{"compound": "(100) tetragonal Zr21S8 surface", "space_group": "I4/m", "system": "top layer Zr, then S", "method": "r²SCAN", "work function [eV]": 3.44}
{"compound": "(101) tetragonal Al3GaCu2 surface", "space_group": "P-4m2", "system": "top layer 2 Al, then 2 Cu", "method": "r²SCAN", "work function [eV]": 4.42}
{"compound": "(101) tetragonal GaCuMg4 surface", "space_group": "I422", "system": "top layer half a plane of Mg, then Ga", "method": "r²SCAN", "work function [eV]": 3.94}
{"compound": "Mg5Pt4Au", "space_group": "P4/mmm", "system": "(100) surface, ending in 2 Mg (out of 5 Mg) over Pt3Au (out of Pt4Au) and 5 Mg", "method": "r²SCAN", "work function [eV]": 3.67}
{"compound": "Mn3InC", "space_group": "Pm-3m", "system": "(100) surface, ending in Mn2C over MnIn", "method": "r²SCAN", "work function [eV]": 4.07}
{"compound": "(100) orthorhombic TiBa2As3 surface", "space_group": "Cmcm", "system": "top layer BaAs, then TiAs", "method": "r2SCAN+rVV10", "work function [eV]": 2.13}
{"compound": "(110) orthorhombic Fe4CaSr3O12 surface", "space_group": "Amm2", "system": "top layer 4 O, then Sr3CaFe4O4", "method": "r²SCAN", "work function [eV]": 5.74}
{"compound": "(110) monoclinic Y6La5Ca surface", "space_group": "C2/m", "system": "top layer Ca, then Y", "method": "r²SCAN", "work function [eV]": 2.81}
{"compound": "(0001) hexagonal PtSrAs surface", "space_group": "P63/mmc", "system": "top layer half a plane of Sr, then PtAs", "method": "r²SCAN", "work function [eV]": 1.50}
{"compound": "(112) orthorhombic In4NiCa surface", "space_group": "Cmcm", "system": "top layer In, then Ni", "method": "r²SCAN", "work function [eV]": 3.92}
{"compound": "Ti2Ni", "space_group": "Fd-3m", "system": "(110) surface, ending in Ti2Ni0.5 (out of Ti2Ni) over Ti", "method": "r²SCAN", "work function [eV]": 3.80}
{"compound": "(100) orthorhombic SnBa2SbSe5 surface", "space_group": "Cmc21", "system": "top layer half a plane of SnBa2SbSe5, then SnBa2SbSe5", "method": "r2SCAN+rVV10", "work function [eV]": 4.11}
{"compound": "Ba6NiPd", "space_group": "P-31c", "system": "(10-11) surface, ending in half a plane of Ni over Ba", "method": "r²SCAN", "work function [eV]": 2.25}
{"compound": "(100) monoclinic La4GeSb2Se surface", "space_group": "P2/m", "system": "top layer half a plane of SbSe, then 2 La", "method": "r2SCAN+rVV10", "work function [eV]": 4.75}
{"compound": "Ni2Pd5", "space_group": "I4/mmm", "system": "(001) surface, ending in Pd over Pd, Pd, Pd and Ni", "method": "r²SCAN", "work function [eV]": 5.07}
{"compound": "(0001) rhombohedral BiAg3Ca4 surface", "space_group": "R-3m", "system": "top layer Ag, then Ca", "method": "r²SCAN", "work function [eV]": 3.26}
{"compound": "BaPd2Si2", "space_group": "Cmcm", "system": "(111) surface, ending in Si over Pd", "method": "r²SCAN", "work function [eV]": 4.36}
{"compound": "(110) rock salt yttrium monophosphide surface", "system": "top layer YP, then YP", "method": "r²SCAN", "work function [eV]": 3.82}
{"compound": "(110) cubic Sn3Pu surface", "space_group": "Pm-3m", "system": "top layer PuSn, then 2 Sn", "method": "r²SCAN", "work function [eV]": 3.42}
{"compound": "(0001) hexagonal Zr5GeSb3 surface", "space_group": "P63/mcm", "system": "top layer Zr3Sb3, then Zr2Ge", "method": "r²SCAN", "work function [eV]": 3.76}
{"compound": "(001) monoclinic Ti6CO3N2 surface", "space_group": "C2/m", "system": "top layer N, then Ti, O, Ti and N", "method": "r²SCAN", "work function [eV]": 3.50}
{"compound": "(0001) rhombohedral Sn2Ag2Mg2Ca surface", "space_group": "R-3m", "system": "top layer Sn, then Ag", "method": "r²SCAN", "work function [eV]": 4.98}
{"compound": "(001) tetragonal Fe2LaSi2 surface", "space_group": "I4/mmm", "system": "top layer Si, then 2 Fe", "method": "r²SCAN", "work function [eV]": 5.01}
{"compound": "Pd7Ga3", "space_group": "C2/m", "system": "(510) surface, ending in Pd over Pd and Pd3Ga3", "method": "r²SCAN", "work function [eV]": 4.78}